First-principles data

Within r2SCAN meta-GGA, a dilute solid solution of bismuth in TiHfC₂ (R3̄m) is found to have a solution energy of Bi relative to its pure element of 6.32 eV, a ΔH_sol(Bi) at saturation of 6.32 eV and a ΔV_rel(Bi) of 23.3 Å³. A dilute solid solution of bismuth in V₂Nb₂C₃ (C2/m) was studied in r2SCAN meta-GGA, where its solution energy of Bi relative to its pure element equals 6.31 eV, its ΔH_sol(Bi) at saturation equals 6.31 eV and its ΔV_rel(Bi) equals 8.1 Å³.